First-principles data

According to PBEsol, MnCo2Sn (P4/mmm) has a bulk modulus of 190 GPa.

According to BEEF-vdW, a HfCoSi(0 0 1) slab (Pnma) (film thickness 10.5 Å) (remark: doubtful: it includes the strain energy of another functional's geometry) has a surface energy of 2.79 J/m2.

According to PBEsol, an YRhAu2(1 0 0) slab (I-4m2) (film thickness 12.5 Å) has a surface energy of 1.52 J/m2.

According to HSE12s, a Gd2CoAl4Ge2(1 0 1) slab (I4/mmm) (film thickness 8.0 Å) has a calculated band gap of 0.00 eV.

At the HISS level, an Ir2In3(0001) slab (P-3m1) (film thickness 22.0 Å) shows a calculated band gap of 0.00 eV.

At the PET-OMat-S (machine-learned potential) level, La2Sc2BiSb (I4mm) shows a shear modulus (Hill average) of 25.57 GPa, a Young's modulus (Hill average) of 66.92 GPa, an elastic constant C11 of 82.12 GPa, an elastic constant C12 of 52.03 GPa, an elastic constant C13 of 40.71 GPa and an elastic constant C33 of 93.19 GPa.

At the LDA level, Ti substituting for In in Y2ScInN4 (Pmm2) (1 in 4) (remark: doubtful) shows a net spin moment of the cell of 0.000 μB and a largest spin moment on one atom of 0.000 μB.

According to r2SCAN+D3(BJ), ZrMo2O8 (P-3m1) has a lattice constant a of 5.892 Å and a lattice constant c of 5.801 Å.